Calculated properties

* the transition state of the gas-phase ligand exchange WH2Cp2 + SiH2I2 → WHCp2I + SiH3I, singlet path: ωB97X-D3(BJ) imaginary frequency magnitude 242 cm-1, W···Si separation in the additional bonding contact between the reactants 3.54 angstrom, order of the additional tungsten-silicon bond between the two reacting species from Mayer analysis 0.15, Hirshfeld charge of the first reactant fragment 0.51 e
* amorphous In-Zn oxide (In:Zn = 5:1), O atom (neighbours In at 2.07 Å (which has 5 O), In at 2.07 Å (6 O), In at 2.26 Å (6 O), In at 2.48 Å (6 O); 2.74 Å from the defect) at an O vacancy (charge +2; the missing O was bonded to 1 In and 2 Zn; nearest metals In at 2.2 Å, Zn at 2.3 Å, Zn at 2.5 Å, In at 3.2 Å and In at 3.7 Å), 1 eV broadening, energy scale calibrated to ZnO's measured peak: r2SCAN with half a core hole (remark: not checked against measurements; a learned potential made the glass) σ_peak (O K-edge absorption, 1st of 3 peaks) 1.09 Mb, O K-edge XAS peak cross-section (peak 2 of 3) 1.04 Mb, O K-edge XAS peak height (absolute cross section, 3rd of 3 peaks) 0.42 Mb
* diamond cubic Si (space group Fd-3m), Bi on Si's site next to interstitial Si, net spin 1 μB at charge +2 and 0 μB at charge +1, in a metastable form at charge +1: hybrid DFT (HSE06) (remark: one charge is never the lowest (negative U); it has rearranged away from the named sites; the pair isn't bound at some charges; such energies were too low in their lab check) vertical PL energy, conduction band electron captured by the defect at q = +2 0.50 eV, vertical photoionization energy for electron emission from charge state +1 0.96 eV, photon energy of vertical emission on hole capture at charge +1, if radiative 0.18 eV, vertical valence-band-to-defect transition energy, initial charge +2 0.64 eV
* polar o-phase (Pca21) HfO2 (100) film with 6 layers of metal ions and vacuum on both sides, polar axis c, 1×2 cell, bare, doped with 1 Mg for Hf and 1 O vacancy per 51 Å² cell, dopants in the outermost cation layer: r2SCAN on r2SCAN+rVV10 geometries (remark: not checked against measurements; the doped film is only metastable) Mg doping energy relative to NaCl-structure MgO as reactant and monoclinic HfO2 as product 0.272 eV per Mg, vacuum-level step change ΔΔE_vac (doped minus undoped, dopant side minus opposite side) -0.01 eV
* amorphous indium gallium zinc oxide with an atomic ratio of In:Ga:Zn = 3:2:1, O atom (neighbours Ga at 1.81 Å (which has 4 O), In at 2.14 Å (6 O), In at 2.21 Å (5 O); 3.12 Å from the defect) at an O vacancy (charge 0; the missing O was bonded to 1 In, 1 Ga and 2 Zn; nearest metals Ga at 1.7 Å, Zn at 2.0 Å, In at 2.4 Å, Zn at 2.5 Å and Ga at 3.2 Å), 1 eV broadening, energy scale calibrated to ZnO's measured peak: r2SCAN with a full core hole (remark: such values missed their lab check; a learned potential made the glass) oxygen K-edge XAS onset (0.25 Mb cross-section threshold) 531.82 eV, intensity-weighted mean energy of the O K-edge absorption (528–548 eV) 538.23 eV, position of the 1st of 3 absorption peaks at the O K edge 533.9 eV, E_peak (O K-edge XAS, 2nd of 3 peaks) 536.0 eV, oxygen K-edge NEXAFS peak position (3rd peak out of 3) 543.4 eV
* Cu substitution for Si at the (114)[1-10] symmetric tilt GB in C11b-type MoSi2, substituting for Si 1.6 Å from the boundary plane, one solute atom per 0.81 nm²: DFT (r2SCAN) (remark: not checked against measurements) E_seg relative to a substitutional site in bulk MoSi2 (negative if bound) -0.69 eV
* BN (space group P6_3mc), wurtzite structure, in tension along [10-10], other stresses relaxed: DFT (r2SCAN) initial modulus of elasticity 952 GPa
* HfSiO4 (space group I4_1/amd), Cu_Hf, charge -2, spin 1/2, about C2v symmetry, nucleus: O with 1 Si at 1.63 Å and 2 Hf at 2.10 to 2.31 Å, 4.52 Å from the atom with the most spin, mean of 2 alike: r2SCAN on HSE06 geometries ¹⁷O NQCC -2.79 MHz, spin-up minus spin-down electron count in the atom's Voronoi cell 0.005 electrons
* amorphous In-Ga-Zn oxide (In:Ga:Zn = 5:1:6), O atom (neighbours Ga at 1.89 Å (which has 4 O), Zn at 1.96 Å (4 O), In at 2.24 Å (5 O), Zn at 2.27 Å (5 O)), defect-free, quenched sample 6: DFT (r2SCAN) (remark: not checked against measurements; a learned potential made the glass) O 1s BE shift (initial state only) vs. mean O BE of the defect-free film 0.37 eV
* protolysis reaction ReCl5(g) + CH3CH(CH3)OH(g) → Re(CH3CH(CH3)O)Cl4(g) + HCl(g): PBE0-D3(BJ)//ωB97X-D3(BJ) (remark: the same calculation in ωB97M-V missed its lab check on activation energies; strong spin-orbit coupling is left out) transition-state enthalpy relative to the separated reactants at 298 K for the triplet pathway -9.6 kJ mol⁻¹
* aqueous-phase attack of the OH⁻ ion that cleaves the Si–N bond of Si(NH2)3-NH2 (a cluster representing silicon nitride), 1 further explicit water, etchant at 1 mol/L, associative path: LC-ωPBE-D3(BJ)/SMD//B3LYP-D4 (remark: this method missed its lab check; with so few waters the barrier may be far off; ωB97M-V's Si-N barriers are far below those from measured etch rates) maximum Gibbs energy rise from the reactants or any minimum to a later transition state at 25 °C 70.2 kJ mol⁻¹, log10 of the per-bond transition state theory rate in s⁻¹ at 25 °C in 1 M etchant 0.5
* gas-phase reaction of IrCl3 with CH4 giving the oxidative-addition product IrH(CH3)Cl3: ωB97X-D3(BJ) (remark: a species has a lower, rearranged form) partial charge on the product's iridium atom (Hirshfeld scheme) 0.35 e
* uncovered (100) face of copper, C atom (bonded to O and 2 C, and to Cu of the surface; C-O 1.44 Å, C-C 1.47 to 1.51 Å, C-surface Cu 2.00 Å) of intact adsorbed hexafluoroacetylacetone (enol), coverage 0.99 per nm²: r2SCAN on r2SCAN+rVV10 geometries Bader atomic charge q(C) in the electronic ground state 0.35 e, Q_Bader of C (final state, incl. core-hole charge) -0.53 e, Bader electrons gained by the adsorbate upon core-hole creation (overestimates the charge transfer) 0.74
* P segregated at the Σ5 (210)[001] symmetric tilt grain boundary in bcc W, one solute atom per 0.90 nm²: RPBE (remark: only its sign in r2SCAN was checked against measurements; may depend strongly on the coverage) ΔW_sep per solute atom (Rice-Wang), solute at the most stable site of either fracture surface, negative for embrittlement -1.52 eV
* SiHCl3 + CH3CH2OH → SiHCl2OCH2CH3 + HCl (gas-phase protonolysis): r2SCAN-D4//ωB97X-D3(BJ) molar reaction enthalpy ΔrH at T = 298 K -27.4 kJ mol⁻¹
* shorted metal-ferroelectric-metal structure of Pca2_1 Hf0.5Zr0.5O2(001) with O-terminated RuO2(100) as top and bottom electrodes, 8 cation planes thick, ordered alloy, rutile RuO2 strained to fit the film, abrupt single-domain model, polarization counted from cubic fluorite, with 1/2 O added for each outermost cation at its top interface: RPBE on r2SCAN+rVV10 geometries (remark: not checked against measurements) energy of the up-polarized state relative to the down-polarized state -0.57 J/m2
* InGaZnO4 (amorphous, quench rate = 270 K/ps), In atom (bonded to 5 O; 2.40 Å from the defect) at interstitial H (charge -1; as a hydroxyl; nearest metals In at 2.4 Å, In at 2.6 Å, Zn at 2.6 Å, Zn at 2.8 Å and Ga at 2.9 Å): DFT (r2SCAN) (remark: not checked against measurements; a learned potential made the glass; it may ionize in a larger cell; metals trap two of the electrons, and in HSE06 such forms are almost never as stable as charge +1; includes a lasting rearrangement of the glass; without the cell's charged background, about 0.2 eV higher per unit of positive charge; with the core hole its sign may differ) In 1s BE shift (initial state only) vs. mean In BE of the defect-free film 0.06 eV, defect-induced initial-state shift in the In 1s binding energy of the same atom 0.36 eV
* gas-phase protolysis transition state [RuCl4···CH3CH(CH3)OH]‡ leading to Ru(CH3CH(CH3)O)Cl3 + HCl, singlet path: ωB97X-D3(BJ) length of the developing hydrogen–chlorine bond 1.51 angstrom, H–Cl Mayer bond order (forming bond) 0.58
* reaction Rh(EtCp)(chd)* → Rh(chd)* + (EtCp)* on Rh(111) precovered with 7.6 O per nm², 1.57 nm² cell, chd: 1,3-cyclohexadiene: RPBE//rev-vdW-DF2 (remark: the layer rearranges into a lower form than its reference; includes a transfer of charge that depends on the cell, and is probably overstated; the layer has a lower arrangement that the search missed; counts from the reactant's rearranged layer; the top may be too high, as its layer is in a higher form than the reactant's; the search may have missed a lower arrangement of the layer; DFT didn't follow the whole path) Ea from the adsorbed reactant 2.20 eV
* amorphous indium gallium zinc oxide with an atomic ratio of In:Ga:Zn = 2:3:1, 12 non-hydroxyl O atoms (those within 4 Å of the defect) at interstitial H (charge +1; as a hydroxyl; nearest metals Ga at 2.5 Å, In at 2.6 Å, In at 2.6 Å, In at 2.8 Å and Zn at 3.2 Å): DFT (r2SCAN) (remark: not checked against measurements; a learned potential made the glass; includes a lasting rearrangement of the glass; without the cell's charged background, about 0.2 eV higher per unit of positive charge) average initial-state O 1s core-level binding energy shift relative to the same atoms in the defect-free structure 0.06 eV
* Y diffusion along the [1-210] symmetric tilt boundary with a (10-11) boundary plane in hcp Ru: RPBE (remark: the same calculation in r2SCAN missed its lab check) activation energy for migration of the Y–vacancy pair on Ru sites along [1-210] 2.31 eV, activation energy for migration of the Y–vacancy pair on Ru sites along [10-1-2] 2.98 eV
* gallium zinc oxide (amorphous, 1 Ga per 1 Zn), O atom (neighbours Ga at 1.93 Å (which has 4 O), Ga at 1.94 Å (4 O), Ga at 1.97 Å (4 O), Zn at 2.20 Å (4 O); 1.89 Å from the defect) at an O vacancy (charge +2; the missing O was bonded to 2 Ga and 1 Zn; nearest metals Ga at 1.7 Å, Ga at 2.0 Å, Zn at 2.3 Å, Ga at 2.6 Å and Ga at 2.7 Å), 1 eV broadening, energy scale calibrated to ZnO's measured peak: r2SCAN with a full core hole (remark: such values missed their lab check; a learned potential made the glass) oxygen K-edge XAS onset (0.25 Mb cross-section threshold) 533.24 eV, intensity-weighted mean energy of the O K-edge absorption (528–548 eV) 538.63 eV, position of the 1st of 3 absorption peaks at the O K edge 534.9 eV, E_peak (O K-edge XAS, 2nd of 3 peaks) 538.2 eV, oxygen K-edge NEXAFS peak position (3rd peak out of 3) 542.6 eV
* 2H-AlN, Ta_Al, charge +1, 1 unpaired electron, no free-carrier scattering, averaged over directions: r2SCAN + T-matrix and Boltzmann transport (remark: this method missed its lab check on dopants that give free carriers; the defect's scattering is probably a little low; leaves out scattering by the defect's spin or reorientation; the force constants are rough) lattice thermal conductivity κL (300 K, 1e17 defects/cm³) 340 W/(m K), phononic thermal conductivity at 300 K with 1 × 10¹⁸ defects per cubic centimeter 315 W/(m K), phononic thermal conductivity at 300 K with 1 × 10¹⁹ defects per cubic centimetre 235 W/(m K), lattice thermal conductivity κL (300 K, 1e20 defects/cm³) 102 W/(m K), phonon heat conductivity for 1 × 10²¹ defects per cubic centimeter at 300 K 24.9 W/(m K)
* bare wurtzite ZnO(10-10), ordered monolayer of the phosphonic acid C11H26NO3P (R-PO(OH)2 → RPO3H* + H*, R = 11-aminoundecyl, H* on a surface anion), 2.39 molecules per nm², 2 per cell: r2SCAN+rVV10 on rev-vdW-DF2 geometries (remark: not checked against measurements; protons moved, so the layer isn't quite the equation's product) SAM formation energy per molecule vs the unfunctionalized surface and gas-phase precursor (negative if exothermic) -4.35 eV